Simulation summary

La3Ga [No. 11] / r²SCAN / average volume per atom 30.7 Å3/atom
La12Si6Bi [No. 204] / r²SCAN / computed band gap 0.00 eV
MgAg2Al [No. 123] / r²SCAN / Re ε_r at 633 nm wavelength -9.1 / optical dielectric constant (imaginary part, 633 nm) 30
Ti4Ir3Pd [No. 51] / r²SCAN / Re ε_r at 633 nm wavelength 1.9 / optical dielectric constant (imaginary part, 633 nm) 23
BaRh2Sn3 [Cmcm] / r²SCAN / D(E_F) with spin-orbit interaction 0.38 per eV per atom
CoSeO3·H2O [No. 14] / r2SCAN+U+rVV10 / ∂E_g/∂p -27.2 meV/GPa / computed ∂E_g/∂(ln V) 0.77 eV / normalized volume derivative of the magnetic moment, (V/M)(dM/dV) 0.03 / bulk modulus 28.4 GPa
LaNi2Zn5 [No. 71] / r²SCAN / number of 5d electrons per lanthanum atom in filled states 2.8 / centroid of the occupied La 5d PDOS (E_F = 0) -2.21 eV / number of 4f electrons per lanthanum atom in filled states 0.2 / centroid of the occupied La 4f PDOS (E_F = 0) -1.51 eV / number of 3d electrons per nickel atom in filled states 9.0 / centroid of the occupied Ni 3d PDOS (E_F = 0) -1.80 eV
K5Li2NdF10 [No. 62] / HSE06 (remark: 4f levels left out) / computed band gap 8.83 eV
Cs2PdI3Br [No. 38] / r2SCAN+rVV10 / ΔH_f -1.18 eV per atom
Hf2IrPd [No. 63] / r²SCAN / plasma frequency ω_p 3.75 eV / Fermi velocity v_F (rms) 4.28 ×10⁵ m/s / figure of merit ρ_0λ 16.7 ×10⁻¹⁶ Ω m² / plasma frequency along the direction where it is lowest 2.19 eV / ħω_p (max) 4.99 eV / ρλ along the most favorable axis 9.90 ×10⁻¹⁶ Ω m²
Sc3HfZn4 [P4/mmm] / r²SCAN / number of 3d electrons per scandium atom in filled states 2.2 / centroid of the occupied Sc 3d PDOS (E_F = 0) -1.60 eV / number of 5d electrons per hafnium atom in filled states 3.6 / centroid of the occupied Hf 5d PDOS (E_F = 0) -1.91 eV / number of 3d electrons per zinc atom in filled states 9.9 / centroid of the occupied Zn 3d PDOS (E_F = 0) -7.28 eV
RbTlGeO3 [No. 2] / r²SCAN / ΔH_f -1.59 eV per atom
FePd5Se [P4/mmm] / r²SCAN / distance between the nearest palladium and selenium atoms 2.57 angstrom / distance between the nearest iron and palladium atoms 2.73 angstrom / shortest Pd–Pd bond length 2.73 angstrom
Y6MnSi2S14 [No. 143] / r²SCAN / Mn-site V_zz -0.32 ×10²¹ V/m² / EFG asymmetry parameter η at the Mn site 0.00 / magnitude of the Mn quadrupole coupling constant 2.53 MHz / highest ν_NQR(Mn) 0.760 MHz
Ta4SiSe8 [No. 216] / r²SCAN / Re ε_r at 633 nm wavelength 9.4 / optical dielectric constant (imaginary part, 633 nm) 10
Mg4Pt7Si6 [No. 229] / r²SCAN / modulus of rigidity 87.0 GPa / Young modulus 221 GPa / Poisson ratio 0.27 / D_calc 10.4 g/cm³ / bulk modulus 161 GPa / A_U 0.00
SnBiAsS [No. 25] / r2SCAN+rVV10 / magnitude of the S quadrupole coupling constant 2.56 MHz / highest ν_NQR(S) 1.41 MHz
Tl3La2AcS6 [No. 12] / HSE06 / computed band gap 2.67 eV
Ca4BiAs2 [I-42d] / r2SCAN+rVV10 / single-crystal elastic constant C11 78.4 GPa / single-crystal elastic constant C12 31.3 GPa / single-crystal elastic constant C13 21.1 GPa / single-crystal elastic constant C33 103 GPa / single-crystal elastic constant C44 17.5 GPa / single-crystal elastic constant C66 7.4 GPa
La2Ni3PtSn4 [No. 115] / r²SCAN / D_calc 8.93 g/cm³
KPu3Cl8 [No. 221] / HSE06 / computed E_g (one spin channel) 6.37 eV
Ti2V2Ga [No. 12] / r²SCAN / Fermi-level DOS projected onto Ti 3d orbitals (per eV per Ti atom) 0.73 / Fermi-level DOS projected onto V 3d orbitals (per eV per V atom) 0.59 / Fermi-level DOS projected onto Ga 4s orbitals (per eV per Ga atom) 0.022 / Fermi-level DOS projected onto Ga 4p orbitals (per eV per Ga atom) 0.15
BiAs3Se6 [No. 11] / r2SCAN+rVV10 / average volume per atom 25.7 Å3/atom
RaLaAlO4 [No. 19] / r²SCAN / average atomic basin volume of radium from Bader analysis 25.6 Å3 / average atomic basin volume of lanthanum from Bader analysis 18.2 Å3 / average atomic basin volume of aluminum from Bader analysis 3.5 Å3 / average atomic basin volume of oxygen from Bader analysis 15.1 Å3